| compound | space group | system | theory | remark | result |
|---|---|---|---|---|---|
| Mn2Sb(100) surface | P4/nmm | slab thickness = 3.9 Å | DFT (LDA) | not the ground state | density of states within about 0.2 eV of the Fermi energy 0.967 states/eV per atom; DOS spin polarization near E_F -44.38 %; largest on-site spin moment 3.322 Bohr magnetons |
| BP | - | slab model of the (10-10) surface, thickness ≈ 8 Å, Al substituted for the outermost B | DFT-PBE | - | density of states within about 0.2 eV of the Fermi energy 0.275 states/eV per atom |
| ordered Zr0.5Ti0.5Si | Pmc21 | - | DFT-PBE | - | density of states within about 0.2 eV of the Fermi energy 0.292 states/eV per atom |
| ordered Hf0.5Zr0.5C(11-20) surface | R-3m | slab thickness = 5.0 Å | DFT (LDA) | - | density of states within about 0.2 eV of the Fermi energy 0.508 states/eV per atom |